Formula & Space group & Theory & Result & measured \\
\hline
(C8H12N2)(C2H2O4) & P-1 & r2SCAN+rVV10 shifted to the HSE06 gap & n$_∞$ 1.70; electronic dielectric constant 2.88; refractive index at 589 nm 1.73; Δn (long-wavelength limit) 0.247; optical birefringence at 589 nm 0.286; reciprocal dispersive power 27 & - \\
AcHSe & P63/mmc & r2SCAN shifted to the HSE06 gap & n$_∞$ 2.48; electronic dielectric constant 6.15; refractive index at 589 nm 2.61; Δn (long-wavelength limit) 0.016; optical birefringence at 589 nm 0.016; reciprocal dispersive power 16 & - \\
Tl2TiI4Cl2 & C2/m & r2SCAN+rVV10 shifted to the HSE06 gap & n$_∞$ 2.50; electronic dielectric constant 6.25; refractive index at 589 nm 3.17; Δn (long-wavelength limit) 0.115; optical birefringence at 589 nm 0.652; direct-transition absorption onset at α = 1 × 10⁴ cm⁻¹ 2.05 eV & - \\
phenacite-type lithium molybdate & - & r2SCAN shifted to the HSE06 gap & n$_∞$ 1.82; electronic dielectric constant 3.31; refractive index at 589 nm 1.86; Δn (long-wavelength limit) 0.006; optical birefringence at 589 nm 0.006; reciprocal dispersive power 32 & - \\
ordered Rb$_{1.5}$Na$_{0.5}$IrO$_4$ & #12 & r2SCAN shifted to the HSE06 gap & n$_∞$ 1.98; electronic dielectric constant 3.90; refractive index at 589 nm 2.18; Δn (long-wavelength limit) 0.236; optical birefringence at 589 nm 0.698; direct-transition absorption onset at α = 1 × 10⁴ cm⁻¹ 1.91 eV & - \\
Ba(SCN)Cl·H$_2$O & #62 & r2SCAN+rVV10 shifted to the HSE06 gap & n$_∞$ 1.79; electronic dielectric constant 3.20; refractive index at 589 nm 1.82; Δn (long-wavelength limit) 0.281; optical birefringence at 589 nm 0.312; reciprocal dispersive power 34 & - \\
ordered RbI$_{0.5}$Br$_{1.5}$ & #137 & r2SCAN+rVV10 shifted to the HSE06 gap & n$_∞$ 2.21; electronic dielectric constant 4.88; Δn (long-wavelength limit) 1.438; direct-transition absorption onset at α = 1 × 10⁴ cm⁻¹ 2.22 eV; calculated energy difference ΔE (absorption onset minus band gap) 0.03 eV; direct-transition absorption onset at α = 10 × 10⁴ cm⁻¹ 2.24 eV & - \\
GeNiZr half-Heusler & - & r2SCAN shifted to the HSE06 gap & n$_∞$ 4.24; electronic dielectric constant 17.9; refractive index at 589 nm 5.36; direct-transition absorption onset at α = 1 × 10⁴ cm⁻¹ 1.43 eV; calculated energy difference ΔE (absorption onset minus band gap) 0.61 eV; direct-transition absorption onset at α = 10 × 10⁴ cm⁻¹ 1.69 eV & - \\
AlB$_2$O$_6$Tl & #148 & r2SCAN shifted to the HSE06 gap & n$_∞$ 1.90; electronic dielectric constant 3.60; refractive index at 589 nm 1.94; Δn (long-wavelength limit) 0.089; optical birefringence at 589 nm 0.099; reciprocal dispersive power 32 & - \\
GdO$_9$Sb$_3$ & #11 & r2SCAN shifted to the HSE06 gap & n$_∞$ 1.97; electronic dielectric constant 3.88; refractive index at 589 nm 2.01; Δn (long-wavelength limit) 0.054; optical birefringence at 589 nm 0.054; reciprocal dispersive power 31 & - \\
Ruddlesden-Popper F$_7$K$_3$Zn$_2$ & - & r2SCAN shifted to the HSE06 gap & n$_∞$ 1.45; electronic dielectric constant 2.10; refractive index at 589 nm 1.46; Δn (long-wavelength limit) 0.000; optical birefringence at 589 nm 0.000; reciprocal dispersive power 98 & - \\
Cu$_3$O$_{14}$P$_4$ & #2 & r2SCAN shifted to the HSE06 gap & n$_∞$ 2.28; electronic dielectric constant 5.21; refractive index at 589 nm 3.31; Δn (long-wavelength limit) 0.982; optical birefringence at 589 nm 2.623; direct-transition absorption onset at α = 1 × 10⁴ cm⁻¹ 1.89 eV & - \\
CeIBr3 & C2/m & r2SCAN+rVV10 shifted to the HSE06 gap & n$_∞$ 2.38; electronic dielectric constant 5.68; refractive index at 589 nm 2.63; Δn (long-wavelength limit) 0.217; optical birefringence at 589 nm 0.979; direct-transition absorption onset at α = 1 × 10⁴ cm⁻¹ 1.66 eV & - \\
AgFeO$_6$Se$_2$ & #33 & r2SCAN+U shifted to the HSE06 gap & n$_∞$ 2.02; electronic dielectric constant 4.09; refractive index at 589 nm 2.10; Δn (long-wavelength limit) 0.080; optical birefringence at 589 nm 0.093; reciprocal dispersive power 16 & - \\
CsRb2GdF6 & C2/m & r2SCAN shifted to the HSE06 gap & n$_∞$ 1.43; electronic dielectric constant 2.04; refractive index at 589 nm 1.44; Δn (long-wavelength limit) 0.003; optical birefringence at 589 nm 0.003; reciprocal dispersive power 92 & - \\
rubidium strontium neptunium sulfide (Rb$_2$Sr$_2$NpS$_6$) & #12 & r2SCAN+rVV10 shifted to the HSE06 gap & n$_∞$ 2.24; electronic dielectric constant 5.01; refractive index at 589 nm 2.83; Δn (long-wavelength limit) 0.123; optical birefringence at 589 nm 0.611; direct-transition absorption onset at α = 1 × 10⁴ cm⁻¹ 1.89 eV & - \\
Ge$_2$N$_2$O & #36 & r2SCAN shifted to the HSE06 gap & n$_∞$ 1.89; electronic dielectric constant 3.59; refractive index at 589 nm 1.93; Δn (long-wavelength limit) 0.091; optical birefringence at 589 nm 0.096; reciprocal dispersive power 39 & Ge2N2O (phase not stated): refractive index = 1.8 (film, GeO2 layer nitrided by long ammonia anneal) \\
manganese iron chromium oxide (Mn$_3$FeCr$_8$O$_{16}$) & #8 & r2SCAN+U shifted to the HSE06 gap & n$_∞$ 2.15; electronic dielectric constant 4.61; refractive index at 589 nm 2.22; Δn (long-wavelength limit) 0.017; optical birefringence at 589 nm 0.028; reciprocal dispersive power 19 & - \\
strontium lanthanum uranium arsenide (Sr$_3$La$_2$UAs$_6$) & #12 & r2SCAN+rVV10 shifted to the HSE06 gap & n$_∞$ 3.35; electronic dielectric constant 11.2; refractive index at 589 nm 3.99; Δn (long-wavelength limit) 0.229; optical birefringence at 589 nm 1.089; direct-transition absorption onset at α = 1 × 10⁴ cm⁻¹ 1.25 eV & - \\
AcBrO$_4$Tc & #12 & r2SCAN shifted to the HSE06 gap & n$_∞$ 1.95; electronic dielectric constant 3.82; refractive index at 589 nm 1.99; Δn (long-wavelength limit) 0.157; optical birefringence at 589 nm 0.178; direct-transition absorption onset at α = 1 × 10⁴ cm⁻¹ 1.93 eV & - \\
rubidium uranium iridium oxide (Rb$_2$U$_3$IrO$_{12}$) & #166 & r2SCAN shifted to the HSE06 gap & n$_∞$ 2.25; electronic dielectric constant 5.07; refractive index at 589 nm 2.45; Δn (long-wavelength limit) 0.204; optical birefringence at 589 nm 0.304; direct-transition absorption onset at α = 1 × 10⁴ cm⁻¹ 1.53 eV & - \\
ordered CsSr$_{0.5}$Ca$_{0.5}$I$_3$ & #225 & r2SCAN+rVV10 shifted to the HSE06 gap & n$_∞$ 1.82; electronic dielectric constant 3.33; refractive index at 589 nm 1.87; reciprocal dispersive power 23; direct-transition absorption onset at α = 1 × 10⁴ cm⁻¹ 5.01 eV; calculated energy difference ΔE (absorption onset minus band gap) 0.28 eV & - \\
K3Li2PbF9 & P-3m1 & r2SCAN shifted to the HSE06 gap & n$_∞$ 1.48; electronic dielectric constant 2.19; refractive index at 589 nm 1.49; Δn (long-wavelength limit) 0.021; optical birefringence at 589 nm 0.025; reciprocal dispersive power 49 & - \\
potassium lithium iridium hydride (K$_2$LiIrH$_6$) & #164 & r2SCAN shifted to the HSE06 gap + spin-orbit coupling & n$_∞$ 1.74; electronic dielectric constant 3.04; refractive index at 589 nm 1.78; Δn (long-wavelength limit) 0.046; optical birefringence at 589 nm 0.053; reciprocal dispersive power 29 & - \\
strontium rhodium hydride (SrRhH$_5$) & #57 & r2SCAN shifted to the HSE06 gap & n$_∞$ 2.29; electronic dielectric constant 5.24; refractive index at 589 nm 2.43; Δn (long-wavelength limit) 0.033; optical birefringence at 589 nm 0.064; direct-transition absorption onset at α = 1 × 10⁴ cm⁻¹ 3.04 eV & - \\
calcium silver phosphide (CaAgP) & #216 & r2SCAN shifted to the HSE06 gap & n$_∞$ 2.91; electronic dielectric constant 8.44; refractive index at 589 nm 3.20; direct-transition absorption onset at α = 1 × 10⁴ cm⁻¹ 1.39 eV; calculated energy difference ΔE (absorption onset minus band gap) 0.03 eV; direct-transition absorption onset at α = 10 × 10⁴ cm⁻¹ 3.02 eV & - \\
C$_{16}$H$_{20}$Mo$_6$N$_6$NiO$_{22}$ & #2 & r2SCAN+rVV10 shifted to the HSE06 gap & n$_∞$ 2.01; electronic dielectric constant 4.06; refractive index at 589 nm 2.09; Δn (long-wavelength limit) 0.272; optical birefringence at 589 nm 0.314; reciprocal dispersive power 18 & - \\
CdCu$_2$S$_2$Se$_2$Si & #5 & r2SCAN shifted to the HSE06 gap & n$_∞$ 2.62; electronic dielectric constant 6.85; refractive index at 589 nm 2.89; Δn (long-wavelength limit) 0.054; optical birefringence at 589 nm 0.105; direct-transition absorption onset at α = 1 × 10⁴ cm⁻¹ 1.94 eV & - \\
GeO$_{12}$Rb$_2$Te$_3$ & #166 & r2SCAN shifted to the HSE06 gap & n$_∞$ 1.84; electronic dielectric constant 3.40; refractive index at 589 nm 1.88; Δn (long-wavelength limit) 0.046; optical birefringence at 589 nm 0.048; reciprocal dispersive power 28 & - \\
Al$_2$S$_5$SeZn$_3$ & #146 & r2SCAN shifted to the HSE06 gap & n$_∞$ 2.25; electronic dielectric constant 5.07; refractive index at 589 nm 2.34; Δn (long-wavelength limit) 0.017; optical birefringence at 589 nm 0.018; reciprocal dispersive power 20 & - \\
Cl$_8$H$_2$KU & #2 & r2SCAN+rVV10 shifted to the HSE06 gap & n$_∞$ 1.67; electronic dielectric constant 2.79; refractive index at 589 nm 1.70; Δn (long-wavelength limit) 0.066; optical birefringence at 589 nm 0.070; reciprocal dispersive power 33 & - \\
Rb4InSbBr12 & P4/mmm & r2SCAN+rVV10 shifted to the HSE06 gap & n$_∞$ 2.01; electronic dielectric constant 4.04; refractive index at 589 nm 1.63; Δn (long-wavelength limit) 0.032; optical birefringence at 589 nm 0.029; direct-transition absorption onset at α = 1 × 10⁴ cm⁻¹ 1.43 eV & - \\